Simulation summary

1. gaseous SiMe3(acac), name: (acetylacetonato)trimethylsilane: binary-encounter-Bethe (BEB) theory on G0W0 levels//ωB97X-D3(BJ) (remark: not checked against measurements) electron-impact ionization rate constant (Maxwellian EEDF, T_e = 2 eV) 5.6e-16 m³/s, electron-impact ionization rate constant (Maxwellian EEDF, T_e = 3 eV) 4.8e-15 m³/s, electron-impact ionization rate constant (Maxwellian EEDF, T_e = 5 eV) 3.3e-14 m³/s, electron-impact ionization rate constant (Maxwellian EEDF, T_e = 10 eV) 1.8e-13 m³/s
2. magnesium aluminate spinel (Fd-3m), cadmium at the aluminum position: r²SCAN with HSE06 band edges + a polaron self-interaction correction (remark: may be too deep; the host's gap may be too narrow; this method missed its lab check) ε(0/1-) − E_v 2.30 eV, E_c − ε(0/1-) 4.89 eV